DFT (r2SCAN) gives the (100) surface of La3BiTe2 in Cmmm a work function Φ of 2.9 eV.
DFT (r2SCAN) gives the samarium gallium oxide Sm$_3$GaO$_6$ in Cmc2$_1$, no. 36 a density ρ of 7.19 g/cm^3 and a formation energy ΔE$_{cp}$ relative to the most competing phases of -17 meV per atom.
DFT (r2SCAN) predicts that Li2Sr2Ge5O13 in P-1 has a volume per atom of 14 A^3/atom.
r2SCAN, from the optical spectrum gives Ta3SiN in Cmcm a free-carrier plasma energy of 3.89 eV.
r2SCAN+rVV10 gives In$_4$Sb$_3$Se in I4/mmm, no. 139 a volume per atom of 27 A^3/atom.
DFT (r2SCAN) gives D023 Pd$_3$In a volume per atom of 16 A^3/atom.
DFT (r2SCAN) predicts that a (021)-oriented surface of Y$_5$HfIr$_6$ intermetallic in Cmmm, no. 65 has a surface energy per unit area of 1.6 J/m^2.
DFT (r2SCAN) predicts that Zn$_4$SeS$_3$ in P-43m, no. 215 has a max. principal κ$_L$ (300 K, BTE, r2SCAN) of 21.05 W m-1 K-1.
DFT (r2SCAN) predicts that a (20-21)-oriented surface of hafnium gallium carbide Hf$_2$GaC in P6$_3$/mmc, no. 194 has a surface energy per unit area of 2.1 J/m^2.
an optimally tuned hybrid with spin-orbit coupling gives the barium zirconium oxide Ba$_4$Zr$_3$O$_{10}$ in I4/mmm, no. 139 a calculated energy band gap of 5.3 eV.
G0W0 from r2SCAN predicts that Mo$_3$Ni intermetallic in Pm-3n, no. 223 has a hot-electron lifetime at 2 eV (G0W0) of 8.7 fs, an inelastic mean free path (IMFP) of 2 eV electrons from G₀W₀ of 3.6 nm, an inelastic mean free path (IMFP) of 5 eV electrons from G₀W₀ of 0.9 nm, an inelastic lifetime τ of 2 eV holes in the G0W0 approximation of 4.0 fs and a hole IMFP at 2 eV (G0W0) of 0.7 nm.
harmonic phonons in HSE06 (with PBEsol+U's Born charges) predicts that the aluminum vanadium oxide Al$_4$V$_2$O$_9$ in P-3c1, no. 165 has a per-axis RMS thermal displacement of V atoms at 298 K from HSE06 of 0.055 angstrom and a vanadium phonon band centre (HSE06 hybrid functional) of 317 cm⁻¹.